Calculations on the dissociation of CF3OCHF2 into CHF2OCF2 and F in the gas phase (parent molecule: difluoromethyl trifluoromethyl ether) with ωB97M-V//ωB97X-D3(BJ) (remark: not checked against measurements) yield a dissociation energy at 0 K of 5.49 eV.
Calculations on the gas-phase dissociation SiH3(nPr) → SiH2(nPr) + H with B2GP-PLYP-D3(BJ)//ωB97X-D3(BJ) (remark: not checked against measurements) yield a dissociation energy at 0 K of 3.84 eV.
With B2GP-PLYP-D3(BJ)//ωB97X-D3(BJ), we obtain for the dissociation of ZrF2(OH) into ZrF(OH) and F in the gas phase (remark: not checked against measurements; a ground state's spin is unsure) a dissociation energy at 0 K of 6.95 eV.
Calculations on the dissociation of InClBr into InBr and Cl in the gas phase with PBE0-D3(BJ)//ωB97X-D3(BJ) (remark: not checked against measurements) yield a dissociation energy at 0 K of 1.98 eV.
With ωB97M-V//ωB97X-D3(BJ), we obtain for the loss of OH from AlH(OH)2 to give AlH(OH) in the gas phase (remark: not checked against measurements) a dissociation energy at 0 K of 5.58 eV.
Calculations on the gas-phase dissociation RhCl2(OH) → RhCl(OH) + Cl with CCSD(T)//ωB97X-D3(BJ) (remark: not checked against measurements; some of this molecule's thresholds have a large triples correction; a ground state's spin is unsure) yield a dissociation energy at 0 K of 2.40 eV.
Calculations on the gas-phase dissociation Si(NMe2)(OEt) → Si(OEt) + NMe2 with r2SCAN-D4//ωB97X-D3(BJ) (remark: not checked against measurements) yield a dissociation energy at 0 K of 3.72 eV.
With ωB97M-V//ωB97X-D3(BJ), we obtain for the gas-phase dissociation MoCl(NCMe) → Mo(NCMe) + Cl (NCMe: acetonitrile) (remark: not checked against measurements; a ground state's spin is unsure) a dissociation energy at 0 K of 4.59 eV.